DFT (PBEsol) run on orthorhombic CdHgMg₂ (Pmm2, orthorhombic) finished: phonon-limited resistivity along the most conductive direction at room temperature = 6.23 micro-ohm cm, ratio of the resistivity along the least conductive direction to that along the most conductive = 1.27, electron-phonon resistivity at 77 K in the Ziman approximation = 1.45 micro-ohm cm, phonon-limited (1/ρ)(dρ/dT) at room temperature = 0.35 % per K, Drude relaxation time at room temperature = 12.1 fs, plasma frequency (PBEsol) = 7.60 eV
DFT (PBEsol) run on orthorhombic Al₂Pt₂NiSr (Cmmm, orthorhombic) finished: phonon-limited resistivity along the most conductive direction at room temperature = 4.26 micro-ohm cm, ratio of the resistivity along the least conductive direction to that along the most conductive = 5.63, electron-phonon resistivity at 77 K in the Ziman approximation = 1.62 micro-ohm cm, phonon-limited (1/ρ)(dρ/dT) at room temperature = 0.36 % per K, Drude relaxation time at room temperature = 18.9 fs, plasma frequency (PBEsol) = 5.25 eV
DFT (PBEsol) run on trigonal Zr₂CaN₃ (P3̄m1, trigonal) finished: phonon-limited resistivity along the most conductive direction at room temperature = 30.89 micro-ohm cm, ratio of the resistivity along the least conductive direction to that along the most conductive = 2.19, electron-phonon resistivity at 77 K in the Ziman approximation = 3.10 micro-ohm cm, phonon-limited (1/ρ)(dρ/dT) at room temperature = 0.44 % per K, Drude relaxation time at room temperature = 6.8 fs, plasma frequency (PBEsol) = 4.36 eV
DFT (PBEsol) run on rhombohedral Sn₄As₃ (R3̄m, rhombohedral) finished: phonon-limited resistivity along the most conductive direction at room temperature = 13.97 micro-ohm cm, ratio of the resistivity along the least conductive direction to that along the most conductive = 2.27, electron-phonon resistivity at 77 K in the Ziman approximation = 3.22 micro-ohm cm, phonon-limited (1/ρ)(dρ/dT) at room temperature = 0.35 % per K, Drude relaxation time at room temperature = 9.5 fs, plasma frequency (PBEsol) = 5.48 eV
DFT (PBEsol) run on Sr2Cu2Br (P-6m2) finished: phonon-limited resistivity along the most conductive direction at room temperature = 11.55 micro-ohm cm, ratio of the resistivity along the least conductive direction to that along the most conductive = 245.76, electron-phonon resistivity at 77 K in the Ziman approximation = 3.42 micro-ohm cm, phonon-limited (1/ρ)(dρ/dT) at room temperature = 0.35 % per K, Drude relaxation time at room temperature = 19.1 fs, plasma frequency (PBEsol) = 3.85 eV
DFT (PBEsol) run on Ti2NH (P21/m) finished: phonon-limited resistivity along the most conductive direction at room temperature = 15.27 micro-ohm cm, ratio of the resistivity along the least conductive direction to that along the most conductive = 1.28, electron-phonon resistivity at 77 K in the Ziman approximation = 1.01 micro-ohm cm, phonon-limited (1/ρ)(dρ/dT) at room temperature = 0.466 % per K, Drude relaxation time at room temperature = 28.2 fs, plasma frequency (PBEsol) = 3.12 eV
DFT (PBEsol) run on rhombohedral ZrHfNaTe₃ (R3m, rhombohedral) finished: phonon-limited resistivity along the most conductive direction at room temperature = 54.12 micro-ohm cm, ratio of the resistivity along the least conductive direction to that along the most conductive = 47.71, electron-phonon resistivity at 77 K in the Ziman approximation = 15.59 micro-ohm cm, phonon-limited (1/ρ)(dρ/dT) at room temperature = 0.35 % per K, Drude relaxation time at room temperature = 11.2 fs, plasma frequency (PBEsol) = 2.33 eV
r2SCAN meta-GGA run on trigonal Sn₄Ni₄LiGe (P3m1, trigonal) finished: phonon-limited resistivity along the most conductive direction at room temperature = 8.21 micro-ohm cm, ratio of the resistivity along the least conductive direction to that along the most conductive = 15.50, r2SCAN electron-phonon resistivity at 77 K in the Ziman approximation = 2.15 micro-ohm cm, temperature coefficient of the phonon-limited resistivity at room temperature in r2SCAN = 0.355 % per K, Drude relaxation time at room temperature (r2SCAN) = 13.6 fs, unscreened plasma frequency ωp from the r²SCAN functional = 5.50 eV